Computed values

Calculations on trigonal SrSmInBr6 [P-31c, no. 163] with r2SCAN+rVV10 yield a closest Sm–Br contact distance of 2.86 Å, a closest Sr–Br contact distance of 3.03 Å and a closest In–Br contact distance of 3.26 Å.

With r2SCAN, we obtain for orthorhombic PdSc6S4 [Cmcm, no. 63] a formation energy per atom of -1.72 eV/atom.